Calculated properties

PBEsol at r2SCAN's lattice predicts that V(N)-O(N) in beta-Si₃N₄ [P6₃/m] (charge -1, Cs symmetry, atom: the defect's O, with 2 Si as neighbours) has a single-atom (Einstein) wavenumber (stiffest axis, with all other atoms held) of 830 cm-1.

r2SCAN + T-matrix and Boltzmann transport predicts that Si on Al's site in AlSb [F-43m] (charge +1, no free-carrier scattering, 1e20 defects/cm³) (remark: this method missed its lab check on dopants that give free carriers; the defect's scattering is probably a little low) has a lattice thermal conductivity at 300 K (free paths limited by boundaries to 20 nm) of 5.50 W/(m K), a lattice thermal conductivity at 300 K (free paths limited by boundaries to 100 nm) of 14.4 W/(m K) and a lattice thermal conductivity at 300 K (free paths limited by boundaries to 1000 nm) of 31.8 W/(m K).

LAK on r2SCAN geometries predicts that an In atom (bonded to 6 O; 3.30 Å from the defect) at an O vacancy holding two H (charge 0; as two H on metals; the missing O was bonded to 1 In and 2 Zn; nearest metals Zn at 2.2 Å, In at 2.2 Å, Zn at 2.4 Å, In at 2.9 Å and Zn at 3.2 Å) in amorphous In-Ga-Zn oxide (In:Ga:Zn = 2:1:3) (remark: such values missed their lab check, which had only other elements; a learned potential made the glass) has a quadrupole coupling C_Q of ¹¹⁵In of -146 MHz.

ωB97M-V//ωB97X-D3(BJ) gives the gas-phase fragmentation of VOF⁺ to O⁺ and neutral VF (remark: not checked against measurements) a dissociation energy at 0 K of 11.19 eV.

r2SCAN+rVV10 predicts that YCp3 adsorbed on α-cristobalite SiO2(101) with 4.9 single silanols per nm² (undissociated, 0.61 molecules/nm²) (remark: this method missed its lab check) has an adsorption energy (negative if bound) of -1.48 eV.

PBEsol on r2SCAN geometries gives Zr on W's site at the stacking fault on (110) in WSi2 [I4/mmm] (with a shift of 1/4[1-11]) (remark: not checked against measurements) a segregation energy (on the site nearest the fault plane, negative if bound) of -0.229 eV and a segregation energy (on the lowest site near the fault, negative if bound) of -0.280 eV.

r²SCAN gives an O atom (bonded to 1 Ga and 2 Zn; 2.74 Å from the defect) at an O vacancy holding one H (charge -1; as H on metal; the missing O was bonded to 1 In, 1 Ga and 1 Zn; nearest metals Ga at 1.8 Å, Zn at 2.1 Å, In at 2.6 Å, Zn at 2.7 Å and Zn at 3.3 Å) in amorphous InGaZnO4 (remark: such values missed their lab check; a learned potential made the glass; it may ionize in a larger cell; metals trap two of the electrons, and in HSE06 such forms are almost never as stable as charge +1; includes a lasting rearrangement of the glass) a quadrupole coupling C_Q of ¹⁷O of 2.91 MHz and a field-gradient asymmetry η of 0.78.

PBE0-D3(BJ)/SMD//B3LYP-D4 gives Si–Ge bond cleavage in Si(GeH₃)(OH)₂-GeH₃ (a cluster model of SiGe) by NH₂O⁻ in aqueous solution (associative pathway, 3 additional explicit waters, etchant concentration 1 mol/L) (remark: this method missed its lab check; the change with temperature is unreliable; ωB97M-V's barriers for Ge and SiGe are far above those from measured etch rates) a log10 of the Eyring rate per bond in s⁻¹ (80 °C, 1 mol/L of etchant) of 6.1.

r2SCAN-D4//ωB97X-D3(BJ) gives the gas-phase dissociative ionization e⁻ + SnMe2(NMe2) → SnMe(NMe2)⁺ + CH3 + 2 e⁻ (remark: not checked against measurements) a thermochemical threshold energy at 0 K of 8.49 eV.

r2SCAN on r2SCAN+rVV10 geometries predicts that a freestanding (100)-oriented monoclinic HfO₂ (P21/c) thin film with a thickness of 6 cation layers (H₂O coverage of 1 per 27 Å² on each side) (remark: not checked against measurements; sensitive to the arrangement of H) has a magnitude of the difference between its faces' vacuum levels of 0.00 eV.

PBEsol ΔSCF on HSE06 geometries predicts that a Zn atom (bonded to 4 O at 1.88 to 2.16 Å; 6.1 Å into the amorphous InGaZnO4 from the interface) in a stack of a-HfO₂/a-InGaZnO₄ stack (remark: atoms' shifts narrowly missed their lab check; one small model of the interface) has a core-level Zn 2p binding-energy shift (relative to the mean line inside the amorphous InGaZnO4) of 0.33 eV, an initial-state part of the Zn 2p shift (relative to the mean line inside the amorphous InGaZnO4) of 0.57 eV and a final-state (screening) part of the Zn 2p shift (relative to the mean line inside the amorphous InGaZnO4) of -0.24 eV.

RPBE//r2SCAN+rVV10 predicts that a neutral Si atom on Al's site in pristine (112̄0) facet of AlN (1.07 nm² supercell) (remark: r2SCAN+rVV10 missed its lab check; includes a rearrangement of the surface; the reference has a trapped carrier, so it depends on that one's depth) has a segregation energy from the fifth atomic layer to the fourth atomic layer (negative if favourable) of -0.20 eV.

LAK on r2SCAN geometries gives an H atom (neighbours Ga at 1.88 Å (which has 3 O), In at 2.38 Å (5 O); nearest O at 2.54 and 2.55 Å; H at 0.936 Å) at an O vacancy holding two H (charge +1; as H2; the missing O was bonded to 1 In and 2 Ga; nearest metals Ga at 1.9 Å, Ga at 2.2 Å, In at 2.4 Å, Ga at 3.3 Å and Ga at 3.6 Å) in In-Ga-O in the amorphous phase (In:Ga at. ratio 1:5) (remark: a learned potential made the glass; this form is never the stable one in HSE06) a net s spin on the atom (in its PAW sphere) of 0.071 electrons.

HSE gives O vacancy near the amorphous Al₂O₃/amorphous In₃GaZn₂O₈ interface (at a depth of 2.1 Å in amorphous Al₂O₃ from interface 2, 2-fold coordinated by Al) (remark: one site in one model; shallow levels aren't counted; a lower structure may be missing) a stable charge across the gap of amorphous In3GaZn2O8 of 2 e.

vdW-DF2 predicts that WF₆ on bare beta-Mo₂N(001) (undissociated, 0.69 molecules/nm²) (remark: the surface is metastable, as it has a lower form) has a shortest bond from adsorbate W to surface Mo of 2.71 Å.

transition-state theory on optB88-vdW//r2SCAN+rVV10 predicts that H2 adsorbed on amorphous Al₂O₃ slab with a coverage of 7.2 OH nm⁻², holding the O-Ru(PhEt)(Et-chd·H)* complex from addition of Ru(PhEt)(Et-chd) to O-H* (1.11 nm² supercell) (remark: not checked against measurements; one patch of a glass that a learned potential made; the slab has a lower form) has a Arrhenius activation energy of molecular desorption (250 °C) of 0.06 eV, a log10 of the rate constant of molecular desorption in s⁻¹ (150 °C) of 12.1, a log10 of the rate constant of molecular desorption in s⁻¹ (250 °C) of 12.2, a log10 of the rate constant of molecular desorption in s⁻¹ (350 °C) of 12.3 and a log10 of the rate constant of molecular desorption in s⁻¹ (450 °C) of 12.3.